Simulation summary

HSE06 ΔSCF on r2SCAN+rVV10 geometries run on clean monoclinic HfO2(-111) slab, Si atom (bonded to 4 O, and to O of the surface) of intact adsorbed Si(OEt)4, 0.76 nm⁻² coverage (remark: not checked against measurements) finished: core-level Si 2p3/2 binding-energy shift (relative to Si bonded to 4 O in gaseous Si(OEt)4) = 0.78 eV
r2SCAN ΔSCF on r2SCAN+rVV10 geometries run on clean α-Al2O3(0001) surface, Si atom (in C6H16NSi; bonded to 2 H and N, and to 2 O of the surface) of the adsorbed product of the step SiH3* → SiH2* + H* (earlier: SiH3(NiPr2) dissociates at its bond to NiPr2), 0.73 nm⁻² coverage (remark: not checked against measurements; the product may have lower forms) finished: Si 2p3/2 core-level shift with respect to gaseous SiH3(NiPr2) (its Si bound to 3 H and N) = -0.21 eV, initial-state Si 2p3/2 core-level binding-energy shift (reference: Si bonded to 3 H and N in gaseous SiH3(NiPr2)) = 1.06 eV, Si 2p3/2 core-level shift, final-state (screening) term, referenced to Si bound to 3 H and N in gaseous SiH3(NiPr2) = -1.27 eV
HSE06 ΔSCF on r2SCAN+rVV10 geometries run on amorphous SiO2 surface at a coverage of 4.1 OH per nm², Si atom (in CH5OSi; bonded to H, O and C, and to O of the surface) of the adsorbed product of the step O-SiHMe(OEt)* + H2O → O-SiHMe(OH)* + EtOH (earlier: SiHMe(OEt)2 binds at O-H and loses OEt as EtOH), 0.69 nm⁻² coverage (remark: not checked against measurements; one small patch, and a learned potential made the glass; the surface is metastable, as it has a lower form; the product may have lower forms) finished: core-level Si 2p3/2 binding-energy shift (relative to Si bonded to H, 2 O and C in gaseous SiHMe(OEt)2) = 0.72 eV